DFT results

r2SCAN run on As3 Ga1 P4 Sb6 (#160), in the In6GaP4As3 lattice finished: near-Fermi-level density of states (DOS, window half-width ≈ 0.4 eV) = 0.467 states/eV per atom
mBEEF run on Al1 Ga2 Ni3 (#123) finished: near-Fermi-level density of states (DOS, window half-width ≈ 0.4 eV) = 0.435 states/eV per atom
optB86b-vdW run on Co2Pt (P-3m1) finished: near-Fermi-level density of states (DOS, window half-width ≈ 0.4 eV) = 1.039 states/eV per atom, spin polarization near the Fermi level = -59.72 %, maximum site-projected spin moment = 1.765 Bohr magnetons
PBEsol+SOC run on Cu4 Hf1 Zn1 (#216) finished: near-Fermi-level density of states (DOS, window half-width ≈ 0.4 eV) = 0.281 states/eV per atom
r2SCAN run on Mo10 Nb1 Ta1 (#12) finished: near-Fermi-level density of states (DOS, window half-width ≈ 0.4 eV) = 0.504 states/eV per atom, highest phonon frequency at q = 0 for the cell used in the calculation = 272.6 cm-1, energy of mixing ΔE_mix (reference states: NbMo5 and TaMo5, both in space group Cmmm) = 0.069 meV per atom
rMS-RPBEl run on Ir2 Nb3 V3 (#155) finished: near-Fermi-level density of states (DOS, window half-width ≈ 0.4 eV) = 0.796 states/eV per atom, energy of mixing ΔE_mix (reference states: Nb3Ir and V3Ir, both in space group Pm-3n) = 41.03 meV per atom
r2SCAN run on Hf1 N1 Zn1 Zr1 (#12) finished: near-Fermi-level density of states (DOS, window half-width ≈ 0.4 eV) = 0.379 states/eV per atom, highest phonon frequency at q = 0 for the cell used in the calculation = 565.7 cm-1, energy of mixing ΔE_mix (reference states: Hf2ZnN and Zr2ZnN, both in space group R-3m) = -14.02 meV per atom
LDA run on LaAgAu3 (Imm2) finished: near-Fermi-level density of states (DOS, window half-width ≈ 0.4 eV) = 0.400 states/eV per atom
HSE12s run on Nb2 S1 Se1 Ti2 (#74), strained +2.25% in shear between [010] and [001] finished: near-Fermi-level density of states (DOS, window half-width ≈ 0.4 eV) = 0.465 states/eV per atom
PBEsol run on Cu2 Ge1 Hg1 Se3 Te1 (#8) finished: near-Fermi-level density of states (DOS, window half-width ≈ 0.4 eV) = 0.143 states/eV per atom, highest phonon frequency at q = 0 for the cell used in the calculation = 250.9 cm-1
PBEsol run on Ag1 Hg3 Mg2 (#166) finished: near-Fermi-level density of states (DOS, window half-width ≈ 0.4 eV) = 0.315 states/eV per atom, highest phonon frequency at q = 0 for the cell used in the calculation = 209.6 cm-1
r²SCAN+D4 run on As1 In4 P3 (#221) finished: near-Fermi-level density of states (DOS, window half-width ≈ 0.4 eV) = 0.480 states/eV per atom, energy of mixing ΔE_mix (reference states: InP and InAs, both in space group Fm-3m) = 8.841 meV per atom
MS1 run on Al4 Ba2 Ga3 In1 Sr2 (#107), strained +1.5% in shear between [110] and [001] finished: near-Fermi-level density of states (DOS, window half-width ≈ 0.4 eV) = 0.299 states/eV per atom
HSE06 run on In3 Pd2 Pt1 (#164) finished: near-Fermi-level density of states (DOS, window half-width ≈ 0.4 eV) = 0.264 states/eV per atom, energy of mixing ΔE_mix (reference states: PdIn and PtIn, both in space group Pm-3m) = -16.87 meV per atom
vdW-DF2 run on Ag2 Cu1 Sb1 Se4 (#121) finished: near-Fermi-level density of states (DOS, window half-width ≈ 0.4 eV) = 0.672 states/eV per atom
r2SCAN run on Fe1 Mn4 Ru1 Ti6 (#139) (remark: doubtful) finished: near-Fermi-level density of states (DOS, window half-width ≈ 0.4 eV) = 0.716 states/eV per atom, spin polarization near the Fermi level = -55.02 %, G_VRH = 80.86 GPa, VRH Young's modulus = 187.6 GPa, highest phonon frequency at q = 0 for the cell used in the calculation = 303.8 cm-1, maximum site-projected spin moment = 2.054 Bohr magnetons
HISS run on ZrTaMo3 (Fmm2) finished: near-Fermi-level density of states (DOS, window half-width ≈ 0.4 eV) = 0.662 states/eV per atom
r2SCAN run on Cr3 N4 Ti1 (#221) (remark: not the ground state) finished: near-Fermi-level density of states (DOS, window half-width ≈ 0.4 eV) = 0.193 states/eV per atom, spin polarization near the Fermi level = -20.59 %
LDA run on C6 Ti3 W1 Zr2 (#123) finished: near-Fermi-level density of states (DOS, window half-width ≈ 0.4 eV) = 0.300 states/eV per atom
WC run on Ag1 Co1 Ga2 Ni4 (#139) finished: near-Fermi-level density of states (DOS, window half-width ≈ 0.4 eV) = 0.993 states/eV per atom, spin polarization near the Fermi level = -51.45 %, maximum site-projected spin moment = 1.435 Bohr magnetons
HSE06 run on In3 N2 P1 (#156), uniaxial strain ∥ [11-20]: +3%, transverse dimensions constant finished: near-Fermi-level density of states (DOS, window half-width ≈ 0.4 eV) = 0.048 states/eV per atom, ΔE vs. the undeformed cell = 8.061 meV per atom, σ_uniaxial (tensile > 0) = 4.603 GPa
SCAN run on BaCa3Al8 (P3m1) finished: near-Fermi-level density of states (DOS, window half-width ≈ 0.4 eV) = 0.444 states/eV per atom
HSE12 run on Ba1 Cu2 N1 Si2 (#69) finished: near-Fermi-level density of states (DOS, window half-width ≈ 0.4 eV) = 0.233 states/eV per atom, highest phonon frequency at q = 0 for the cell used in the calculation = 977.6 cm-1
r²SCAN+SOC run on iron dicarbide (#59) finished: near-Fermi-level density of states (DOS, window half-width ≈ 0.4 eV) = 0.502 states/eV per atom, maximum site-projected spin moment = 2.029 Bohr magnetons, maximum on-site orbital magnetic moment (absolute value) = 0.090 Bohr magnetons
optB86b-vdW run on Ta2Al3Co3 (C222) finished: near-Fermi-level density of states (DOS, window half-width ≈ 0.4 eV) = 0.973 states/eV per atom, spin polarization near the Fermi level = 3.08 %, maximum site-projected spin moment = 0.462 Bohr magnetons
rVV10 run on Nb2 Re1 S8 Zr1 (#156) (remark: doubtful: two programs disagree under rVV10) finished: near-Fermi-level density of states (DOS, window half-width ≈ 0.4 eV) = 0.572 states/eV per atom
PBEsol run on Hf2Pb (I4/mcm) finished: near-Fermi-level density of states (DOS, window half-width ≈ 0.4 eV) = 0.464 states/eV per atom
PBEsol+SOC run on Cr1 Ru1 (#221) finished: near-Fermi-level density of states (DOS, window half-width ≈ 0.4 eV) = 1.452 states/eV per atom, maximum site-projected spin moment = 1.699 Bohr magnetons, maximum on-site orbital magnetic moment (absolute value) = 0.026 Bohr magnetons
r²SCAN+D3(BJ) run on Pt4 S2 Se5 Te1 (#156), +1% (0001) biaxial strain finished: near-Fermi-level density of states (DOS, window half-width ≈ 0.4 eV) = 0.256 states/eV per atom, ΔE vs. the undeformed cell = 2.182 meV per atom, average of the two in-plane principal stresses (tension taken as positive) = 1.709 GPa
HSE06 run on Au2 V5 Zr1 (#115) finished: near-Fermi-level density of states (DOS, window half-width ≈ 0.4 eV) = 0.797 states/eV per atom, highest phonon frequency at q = 0 for the cell used in the calculation = 315.2 cm-1, energy of mixing ΔE_mix (reference states: V3Au and Zr3Au, both in space group Pm-3n) = 84.83 meV per atom
r2SCAN run on As2 Cd1 Hg1 Sb2 (#6) finished: near-Fermi-level density of states (DOS, window half-width ≈ 0.4 eV) = 0.307 states/eV per atom, highest phonon frequency at q = 0 for the cell used in the calculation = 196.8 cm-1
r2SCAN run on Pd4 Ta5 V1 (#65) finished: near-Fermi-level density of states (DOS, window half-width ≈ 0.4 eV) = 0.736 states/eV per atom, highest phonon frequency at q = 0 for the cell used in the calculation = 242.6 cm-1, energy of mixing ΔE_mix (reference states: Ta3Pd2 and V3Pd2, both in space group I4/mmm) = 1.031 meV per atom